DFT results

Q: What does r²SCAN molecular dynamics give for the recoil ejection of SiH from the surface of H-terminated Si(100)-(2×1) (one H per dimer atom) (kick 25° from the outward normal at a random open azimuth to the group SiH as a whole, which has 3 Si-Si bonds to the surface and whose Si lies 1.39 Å below the highest atom, 1.18 nm² cell at 0 K, one trajectory after a recoil of 9.44 eV)?
A: The magnetic moment within the SiH's atomic spheres (at 8.13 fs) is 0.00 μB, the magnetic moment within the SiH's atomic spheres (at 15.65 fs) is 0.00 μB, the magnetic moment within the SiH's atomic spheres (at 26.82 fs) is 0.00 μB, the magnetic moment within the SiH's atomic spheres (at 39.85 fs) is 0.00 μB, the magnetic moment within the SiH's atomic spheres (at 60.15 fs) is 0.14 μB and the magnetic moment within the SiH's atomic spheres (at 88.4 fs) is 0.22 μB.